{"formula": "ScGeSe", "sg": "P4/nmm", "case": "neutral point defect V_Se, 24-atom supercell", "xc": "PBEsol", "near-Fermi-level density of states (DOS, window half-width ≈ 0.4 eV) [states/eV per atom]": 0.338}
{"formula": "Hf3Rh2Al3", "sg": "P-62m", "case": "In substituting for Al, 1 in 9", "xc": "optB88-vdW", "remark": "doubtful: it includes the strain energy of another functional's geometry", "substitution energy [eV]": 0.39}
{"formula": "Pd2GeO6", "sg": "C2/m", "xc": "rVV10", "electron effective mass m* [m_0]": 0.92}
{"formula": "Ag2HgGeS3Se", "sg": "Cm", "case": "(010) surface, 15.9 Å film", "xc": "HSE06", "electron affinity χ [eV]": 4.95}
{"formula": "Ti4CN3", "sg": "P2/c", "xc": "MACE-MPA-0 (machine-learned potential)", "Hill-averaged shear modulus GH [GPa]": 196.4, "VRH Young's modulus [GPa]": 476.1, "ν (Hill average)": 0.212, "vL (polycrystal) [km/s]": 10.08, "speed of sound (shear waves, polycrystal) [km/s]": 6.096, "Debye temperature from elastic constants [K]": 942.7}
{"formula": "ScTaO4", "sg": "Pmn21", "xc": "sX-LDA", "computed direct band gap [eV]": 5.610}
{"formula": "Ti5Sn3", "sg": "P63/mcm, No. 193", "case": "K dopant on a Ti site (15-fold site), site fraction 1/20", "xc": "LDA", "remark": "doubtful: it includes the strain energy of another functional's geometry", "substitution energy [eV]": 2.88}
{"formula": "ZrTa3Ga2", "sg": "Fmm2", "xc": "PET-OMAD-S (machine-learned potential)", "remark": "without LO-TO splitting", "highest Γ-point phonon frequency [cm⁻¹]": 282}
{"formula": "hexagonal Sb2Te", "sg": "P-3m1", "case": "point defect Br_Te (3-fold site), 1/12 substitution", "xc": "r2SCAN+D3(BJ)", "near-Fermi-level density of states (DOS, window half-width ≈ 0.4 eV) [states/eV per atom]": 0.288}
{"formula": "Ba3SrNi2O8", "sg": "Amm2", "xc": "HSE06", "magnetic moment [μB/atom]": 0.01}
{"formula": "YZr2Pt9", "sg": "P4/mmm", "case": "neutral point defect V_Pt (site 1 of 4), vs. pure elements, 24 atoms/cell", "xc": "vdW-DF2", "remark": "doubtful: it includes the strain energy of another functional's geometry", "formation energy E_f [eV]": 1.11}
{"formula": "K2PbSnAs2(11-20) surface", "sg": "P3m1", "case": "8.4 Å slab", "xc": "PBEsol", "ionization energy [eV]": 3.34}
{"formula": "V3Te", "sg": "Pm-3n", "xc": "PET-OMat-S (machine-learned potential)", "Hill-averaged shear modulus GH [GPa]": 83.08, "VRH Young's modulus [GPa]": 211.4, "single-crystal elastic constant C11 [GPa]": 263.0, "single-crystal elastic constant C12 [GPa]": 100.5, "single-crystal elastic constant C44 [GPa]": 84.29, "ν (Hill average)": 0.272}
{"formula": "ScInN2", "sg": "Pmma", "xc": "PBEsol", "Hill-averaged shear modulus GH [GPa]": 116.9, "VRH Young's modulus [GPa]": 292.1, "ν (Hill average)": 0.249, "vL (polycrystal) [km/s]": 7.299, "speed of sound (shear waves, polycrystal) [km/s]": 4.217}
{"formula": "InGaAl4As6", "sg": "Cm", "xc": "HSE06", "computed bandgap [eV]": 2.06}
{"formula": "LaRh2P2(100) surface", "sg": "P4/nmm", "case": "6.2 Å slab", "xc": "PBEsol+DMFT", "largest local d moment surviving at long times in the paramagnet [μB]": 0.059, "maximum instantaneous local moment of a d shell [μB]": 1.214, "QP mass enhancement": 1.060}
{"formula": "La2Ni3Ge", "sg": "P-6m2", "xc": "r2SCAN+rVV10", "E_form [eV/atom]": -0.49}
{"formula": "In4Ga3AlSb8", "sg": "Cm", "case": "point defect Cd_Ga (site 2 of 3), 1/6 substitution", "xc": "r2SCAN", "cell parameter a [Å]": 29.67, "b-axis lattice constant [Å]": 4.496, "unit-cell edge length c [Å]": 7.784, "⟨d⟩ from the doped site to its 4 NNs [Å]": 2.788, "ΔV/V (per-atom volumes) [%]": 0.741}
{"formula": "KNbO3", "sg": "Fd-3m", "case": "Rb substituting for K, 1 in 8", "xc": "HSE06", "substitution energy [eV]": 0.22}
{"formula": "Nb2AsP", "sg": "P1", "case": "neutral point defect P_Nb (site 1 of 4), 24-atom supercell", "xc": "r2SCAN", "average nearest-neighbor outward relaxation at the defect site [Å]": 0.004, "maximum change in position of a host atom [Å]": 0.088}
{"formula": "Mg5Zn", "sg": "R32", "case": "point defect Al_Zn, 1/8 substitution", "xc": "r2SCAN+SOC", "remark": "doubtful: it includes the strain energy of another functional's geometry", "substitution energy [eV]": 0.14}
{"formula": "LiCu2Ag2Zn4", "sg": "Immm", "xc": "r2SCAN", "mean atomic volume [Å^3/atom]": 14.0}
{"formula": "SbSe2", "sg": "C2/m", "xc": "PBEsol+D3(BJ)", "computed largest gap near EF [eV]": 0.575, "computed HOMO-LUMO energy gap ΔEHL [eV]": 0.575}
{"formula": "double perovskite Ca2AlNbO6", "case": "neutral point defect O_i, vs. pure elements, 40 atoms/cell", "xc": "r2SCAN", "formation energy E_f [eV]": 1.74}